Computed values

[LDA] NiAs-type chromium monosulfide, in the unit cell of TiS: net magnetization = 1.03 μB/atom
[HSE06] SrCoCuZn (space group R3m): calculated band-gap energy = 0.00 eV
[PBEsol] Fe3CoNi8 (space group Cmmm), +1.5% biaxial strain in the (001) plane, other dimensions held: net magnetization = 1.26 μB/atom
[DD-r2SCANH] GeAs2O7 (space group P63/m), in the unit cell of SiAs2O7: calculated smallest direct gap = 7.076 eV
[PBEsol] SrMg2Cd2 (space group I4/mmm): cell volume per atom = 26.6 Å3/atom
[SevenNet-0 (machine-learned potential)] PbCd2SeTe2 (space group P3m1) (remark: without LO-TO splitting): top zone-centre optical mode = 146 cm^-1
[PBEsol] lithium hexachloroniobate (space group R-3): lowest optical phonon frequency at Γ (imaginary shown as negative) = 71.49 cm^-1
[HSE06] CdBe7S5Se3 (space group P3m1): calculated smallest direct gap = 2.945 eV, harmonic average of the effective mass of holes over crystal directions = 0.663 m_e, median photon energy hν for optical transitions = 7.986 eV